compound; symmetry; case; functional; remark; result
wurtzite GaN with Ca on 8.33% of the cation sites and Hf on 8.33% of the cation sites; -; (0001) film at 0% biaxial strain, one quasi-random Ga40Ca4Hf4N48 cell, uniform polarization reversal through the layered hexagonal structure; r2SCAN+rVV10; -; "mean anion displacement relative to the cations 1.238 Å; effective charge of an anion over its travel -3.00 e"
lanthanum-doped wurtzite ZnO (4.17% of the cation sites) with 2.08% compensating cation vacancies; -; stress-free, one quasi-random Zn45La2O48 cell; r2SCAN+rVV10; -; mean wurtzite u value 0.3784
rhombohedral LaAlO3; R-3c; Y on Al's site; DD-RSH-CAM; this charge state isn't settled; "nearest-neighbour distance dNN of Y (neighbour: O), charge +2 2.02 Å; Δr(Y) from the lattice site, q = +2 0.13 Å"
amorphous ternary oxide containing indium and gallium in a mole ratio of 2 to 1; -; "In atom (bonded to 5 O; to 6 O without the defect; 2.34 Å from the defect) at an O vacancy holding one H (charge -1; as H on metal; the missing O was bonded to 4 In; nearest metals In at 2.1 Å, In at 2.2 Å, In at 2.3 Å, In at 2.4 Å and Ga at 2.7 Å)"; r2SCAN; "not checked against measurements; a learned potential made the glass; it may ionize in a larger cell; metals trap two of the electrons, and in HSE06 such forms are almost never as stable as charge +1; without the cell's charged background, about 0.2 eV higher per unit of positive charge; with the core hole its sign may differ"; "initial-state In 1s core-level binding energy shift relative to the In average in the defect-free film 0.58 eV; In 1s binding energy shift without final-state effects, relative to the same atom in the absence of the defect 0.51 eV"